At the dielectric-dependent range-separated hybrid r2SCAN level, Sb on Te's site in free-standing monolayer 2H-MoTe2 shows a most stable charge with Fermi level in mid gap of -1 e, a highest stable charge of 1 e and a lowest stable charge of -1 e. At the HSE level, CN on S's site in free-standing monolayer 2H-MoS2 shows a most stable charge with Fermi level in mid gap of 0.00 e, a highest stable charge of 1 e and a lowest stable charge of -1 e. At the rev-vdW-DF2 level, isolated sulfur adatom on an unsupported 2H-MoSe₂ monolayer shows a most stable charge with Fermi level in mid gap of 0.00 e. At the dielectric-dependent range-separated hybrid r2SCAN level, Hf_W–V_Se complex in free-standing monolayer 2H-WSe₂ shows a most stable charge with Fermi level in mid gap of -1 e, a highest stable charge of 1 e and a lowest stable charge of -2 e.